Computed values

crystal & system & theory & remark & result \\
\hline
methylated amorphous SiO2 (a model of SiOCH), with 2.8 Si-CH3 and 1.4 OH per nm² & reaction O-H* + PH2(tBu) → O-PH2* + isobutane (PH2(tBu) = (tert-butyl)phosphine), 1.45 nm² cell & ωB97M-V//r2SCAN+rVV10 & not checked against measurements; one patch of a glass that a learned potential made; the slab may have a lower form & overall energy change of reaction from isolated reactants to isolated products -0.39 eV \\
hydroxylated monoclinic ZrO$_{2}$($\bar{1}$11) with 4.5 bridging OH nm⁻² & reaction O-H* + HfCl4 → O-HfCl3* + HCl at a full inhibitor layer of acetylacetone (enol) (bound by Hacac + OH* → C5H7O2* + H2O; 3.0 per nm²), A = 1.33 nm² per cell & ωB97M-V//r2SCAN+rVV10 & not checked against measurements & overall energy change of reaction from isolated reactants to isolated products -1.28 eV \\
SiCl$_{2}$N(CH$_{3}$)$_{2}$(ads) → SiClN(CH$_{3}$)$_{2}$(ads) + Cl(ads) on hexagonal MoSi$_{2}$(10$\bar{1}$1) (Si termination) & - & RPBE//rev-vdW-DF2 & not checked against measurements & energy of reaction with all species adsorbed separately -0.46 eV \\
the reaction IrH(CO)* → Ir(CO)* + H* on Ir(111) & - & rev-vdW-DF2 & this method puts whole depositions too far uphill & energy of reaction with all species adsorbed separately 0.14 eV \\
CH$_{3}$C(CH$_{3}$)N* → CH$_{3}$C(CH$_{2}$)N* + H* on Mo(110) & - & optB88-vdW//rev-vdW-DF2 & not checked against measurements & energy of reaction with all species adsorbed separately -0.56 eV \\
CHNH(a) → CH(a) + NH(a) on the platinum (111) surface & - & r2SCAN+rVV10//rev-vdW-DF2 & not checked against measurements & energy of reaction with all species adsorbed separately -0.55 eV \\
the reaction RuCp2* → Ru(Cp)* + (Cp)* on Ru(10-11) & - & rev-vdW-DF2 & this method puts whole depositions too far uphill & energy of reaction with all species adsorbed separately -3.06 eV \\
a-Al$_{2}$O$_{3}$ with a surface OH coverage of 7.2 per nm² & reaction [C5H7O2]* + Ru(tmm)(CO)3 → [C5H7O2]Ru(tmm)(CO)2* + CO (Ru(tmm)(CO)3 = tricarbonyl(trimethylenemethane)ruthenium) at a full inhibitor layer of acetylacetone (enol) (bound by Hacac + OH* → C5H7O2* + H2O; 3.6 per nm²), less one molecule per cell,, A = 1.11 nm² per cell & HSE06-D3(BJ)//r2SCAN+rVV10 & not checked against measurements; one patch of a glass that a learned potential made; the slab has a lower form & reaction energy from the separated reactants to the adsorbed products 0.79 eV; overall energy change of reaction from isolated reactants to isolated products 0.93 eV \\
reaction Rh(MeCp)(chd)* + O* → Rh(cyclo[C(CH2)CHCHCHCH])(chd)* + OH* on Rh(111) & chd: 1,3-cyclohexadiene & rev-vdW-DF2 & this method puts whole depositions too far uphill & energy of reaction with all species adsorbed separately -1.95 eV \\
dimerized (100) face of Si$_{0.5}$Ge$_{0.5}$ (2×1 reconstruction, every dimer atom singly H-terminated) & reaction Ge-H* + BuSH → Ge-SBu* + H2 (BuSH = butanethiol), A = 1.22 nm² per cell & r2SCAN+rVV10 & not checked against measurements; one random arrangement of the alloy & reaction energy from the separated reactants to the adsorbed products -0.59 eV; overall energy change of reaction from isolated reactants to isolated products -0.57 eV; desorption energy E$_{des}$ of the gas-phase product 0.02 eV \\
H-terminated Si(100)-(2×1), one H per surface dimer atom & reaction TiBr4 → TiBr3* + Br* (opening one of the surface's Si-Si bonds), A = 1.18 nm² per cell & r2SCAN+rVV10 & not checked against measurements & reaction energy from the separated reactants to the adsorbed products 0.47 eV \\
the reaction cyclo[C(CH2CH3)(SiCl2)CHCHCHCH]* → (EtCp)* + SiCl2* on Si-terminated CoSi2(111) & - & RPBE//rev-vdW-DF2 & not checked against measurements & energy of reaction with all species adsorbed separately -0.61 eV \\